Calculated properties

crystal & symmetry & method & remark & bulk over shear modulus & longitudinal sound speed [km/s] & transverse sound speed [km/s] & mean sound speed [km/s] & Debye temperature [K] & minimum lattice thermal conductivity [W/(m K)] \\
\hline
Mg3Au4In7 & C2/m & r²SCAN & metallic, and in good metals electrons carry most of the heat & 4.19 & 2.96 & 1.26 & 1.42 & 150 & 0.38 \\
tetragonal C$_{12}$H$_{16}$AgBF$_4$N$_4$O$_2$ & P$\bar{4}$ & r2SCAN+rVV10 & - & 2.69 & 3.56 & 1.78 & 1.99 & 274 & 0.85 \\
SrCaZnSbP & Cmc21 & r2SCAN+rVV10 & - & 1.47 & 4.50 & 2.68 & 2.97 & 294 & 0.61 \\
La2AgAl5 & Cmcm & r²SCAN & metallic, and in good metals electrons carry most of the heat & 1.93 & 4.97 & 2.75 & 3.07 & 324 & 0.73 \\
triclinic B8 Bi2 O15 & P$\bar{1}$ & r²SCAN & - & 1.35 & 3.86 & 2.36 & 2.60 & 338 & 0.91 \\
tetragonal Co1 Mg6 Ni1 O8 & P4/mmm & r2SCAN+U & - & 1.41 & 8.84 & 5.33 & 5.90 & 834 & 2.5 \\
Ta2Se3 & C2/m & r²SCAN & metallic, and in good metals electrons carry most of the heat & 1.50 & 3.53 & 2.09 & 2.32 & 252 & 0.57 \\
Ba2ZnGa & P21/m & r²SCAN & metallic, and in good metals electrons carry most of the heat & 1.91 & 2.90 & 1.61 & 1.79 & 164 & 0.32 \\
orthorhombic Mg6 Pd1 Rh5 & Cmmm & r²SCAN & metallic, and in good metals electrons carry most of the heat & 1.95 & 5.42 & 2.99 & 3.33 & 403 & 1.0 \\
orthorhombic Al1 Cu1 Zr1 & Imma & r²SCAN & metallic, and in good metals electrons carry most of the heat & 1.56 & 6.17 & 3.63 & 4.02 & 473 & 1.2 \\
tetragonal Mo1 Nb5 Ru2 & I4/mmm & r²SCAN & metallic, and in good metals electrons carry most of the heat & 2.45 & 6.05 & 3.11 & 3.48 & 407 & 1.1 \\
monoclinic Co1 F3 & C2 & r2SCAN+U & - & 1.02 & 4.48 & 2.92 & 3.20 & 425 & 1.1 \\
orthorhombic Ca1 Cu1 Pt1 Y1 & Amm2 & r²SCAN & metallic, and in good metals electrons carry most of the heat & 2.51 & 3.83 & 1.96 & 2.19 & 231 & 0.54 \\
trigonal As3 Ge1 Hf4 & P$\bar{3}$m1 & r²SCAN & metallic, and in good metals electrons carry most of the heat & 1.67 & 4.73 & 2.73 & 3.03 & 333 & 0.77 \\
trigonal Cu2 Ni1 Zn6 & P$\bar{3}$m1 & r²SCAN & metallic, and in good metals electrons carry most of the heat & 2.98 & 4.65 & 2.24 & 2.51 & 320 & 0.93 \\
hexagonal Hf1 Rh6 Si4 & P$\bar{6}$m2 & r²SCAN & metallic, and in good metals electrons carry most of the heat & 2.50 & 6.10 & 3.12 & 3.49 & 432 & 1.2 \\
tetragonal Ba1 Bi1 Sb1 Zn1 & I4/mmm & r2SCAN+rVV10 & metallic, and in good metals electrons carry most of the heat & 1.63 & 3.22 & 1.87 & 2.08 & 197 & 0.39 \\
cubic Ba4 Bi7 In6 & Im$\bar{3}$m & r2SCAN+rVV10 & metallic, and in good metals electrons carry most of the heat & 2.26 & 2.72 & 1.44 & 1.61 & 148 & 0.30 \\
MgCo2Ge2 & I4/mmm & r²SCAN & metallic, and in good metals electrons carry most of the heat & 3.06 & 5.31 & 2.53 & 2.85 & 346 & 0.96 \\
Ni(NH3)2Cl2 & C2/m & r2SCAN+U+rVV10 & - & 1.97 & 4.37 & 2.40 & 2.68 & 366 & 1.1 \\
α-CoV$_2$O$_6$ & C2/m & r2SCAN+U & - & 1.53 & 5.13 & 3.03 & 3.35 & 447 & 1.2 \\
tetragonal Ca1 Rh5 Sc4 & P4/mmm & r²SCAN & metallic, and in good metals electrons carry most of the heat & 2.25 & 5.31 & 2.80 & 3.14 & 362 & 0.91 \\
cubic N2 Ni1 O6 & Pa$\bar{3}$ & r2SCAN+U & - & 2.95 & 5.17 & 2.50 & 2.81 & 373 & 1.1 \\
tetragonal Ag2 Ba3 In1 & P4/mmm & r²SCAN & metallic, and in good metals electrons carry most of the heat & 1.92 & 2.71 & 1.50 & 1.67 & 151 & 0.29 \\